An In atom (bonded to 5 O; 3.65 Å from the defect) at an O vacancy (charge +2; the missing O was bonded to 2 In and 2 Zn; nearest metals Zn at 2.3 Å, In at 2.5 Å, Zn at 3.1 Å, Ga at 3.3 Å and In at 3.3 Å) in reduced-density amorphous InGaZnO4 (ρ = 5.24 g cm⁻³) was studied in HSE06 on r2SCAN geometries (remark: such values missed their lab check, which had only other elements; a learned potential made the glass), where its quadrupole coupling C_Q of ¹¹⁵In equals -139 MHz.

Within r2SCAN+rVV10, the band of the symmetric C-H stretch of CH3 bonded to Si (3 modes per cell) at the reacting site after the step O-H* + SiMe3Cl → O-SiMe3* + HCl on (-111) facet of monoclinic HfO2 hydroxylated to 2.3 terminal and 2.3 bridging OH sites per nm² (A_cell = 1.3 nm²) (remark: such values missed their lab check in r2SCAN+rVV10; the product may have lower forms) is found to have a harmonic wavenumber (intensity-weighted mean) of 2994 cm-1, an anharmonic wavenumber (Morse estimate) of 2867 cm-1 and a harmonic wavenumber with D in place of H of 2152 cm-1.

The band of the Ge-Si stretch of SiH bonded to two Cl and Ge (mixed with the skeletal bend at SiH bonded to two Cl and Ge; one mode per cell) at the reacting site after the step SiH2Cl2(g) → SiHCl2* + H* (at the two atoms of one dimer (bare Ge and bare Ge)) on bare Si(001)-2×1 (A_cell = 2.4 nm²) was studied in PBEsol (remark: not checked against measurements; the product may have lower forms; rough, from few k-points), where its infrared intensity (per cell, summed over both in-plane directions) equals 1.6 km/mol.

Within r2SCAN-D4//ωB97X-D3(BJ), the gas-phase dissociative ionization e⁻ + InF3(NHMe2) → InF2(NHMe2)⁺ + F + 2 e⁻ (remark: not checked against measurements) is found to have a thermochemical threshold energy at 0 K of 12.06 eV.